We ran scalar-relativistic CCSD(T) on an isolated pair of neutral C and Rh atoms (lowest electronic state found, relative to the separate atoms) (remark: not checked against measurements) and found that its E_int at R = 1 Å is 24.79 eV, its E_int at R = 1.1 Å is 10.59 eV, its E_int at R = 1.2 Å is 2.468 eV, its E_int at R = 1.3 Å is -2.129 eV and its E_int at R = 1.4 Å is -4.605 eV.